ωB97M-V/C-PCM//B3LYP-D4 run on neutral aqueous hydrolysis of Si(OSiH3)F2–OSiH3 (a cluster mimicking SiO2) at the Si–O bond, 1 further explicit water, in pure water, associative path (remark: this method missed its lab check; the change with temperature is unreliable) finished: log10 of the Eyring rate per bond in s⁻¹ (80 °C, in pure water) = -0.2, log10 of the Eyring rate per bond in s⁻¹ (160 °C, in pure water) = 0.6
a mean-field microkinetic model on RPBE//rev-vdW-DF2 (worse than guessing on published processes) run on [Cu(iPr-amd)]2/H2O thermal ALD of Cu on Cu(111), doses: 10 Pa for 2 s then 100 Pa for 10 s, with 5 s purges, iPr-amd: N,N'-diisopropylacetamidinate (remark: this model missed its lab check; the precursor already loosens a ligand as it lands; the model has no sink for the precursor's carbon, so any that stays limits growth; no growth of Cu; that may be false, as this functional puts deposition too far uphill) finished: net Cu growth per cycle (100 °C) = 0.00 atoms/nm², net Cu growth per cycle (200 °C) = 0.00 atoms/nm², net Cu growth per cycle (300 °C) = 0.00 atoms/nm²
RPBE//rev-vdW-DF2 run on RhCl(CO)2 adsorbed on Rh(211) precovered with 5.6 Al per nm², 1.07 nm² cell (remark: the same calculation in rev-vdW-DF2 missed its lab check on clean surfaces; a ligand is bound by another atom than usual; an adsorbed state may be short-lived; it may split as it lands) finished: adsorption energy (negative if bound) = -2.61 eV, change in adsorption energy from the clean surface (positive if weaker) = 0.03 eV
RPBE on r²SCAN geometries run on an extra Ta atom in amorphous Ni50Ta50, relaxed from the largest voids, mean over sites (remark: not checked against measurements; a learned potential made the glass; some hops don't start from their lowest state) finished: solution energy at the easiest hop's saddle (against bulk Ta) = 2.20 eV